Computed values

Compound & Case & Functional & Remark & Mean O 1s binding energy shift in the initial-state approximation, relative to the same atoms without the defect [eV] \\
\hline
low-density non-crystalline InGaZnO$_4$ (mass density 5.53 g/cm³) & 11 non-hydroxyl O atoms (those within 4 Å of the defect) at interstitial H (charge +1; as a hydroxyl; nearest metals Zn at 2.4 Å, Ga at 2.6 Å, Ga at 2.6 Å, In at 3.1 Å and Zn at 3.2 Å) & r2SCAN & not checked against measurements; a learned potential made the glass; without the cell's charged background, about 0.2 eV higher per unit of positive charge & 0.12 \\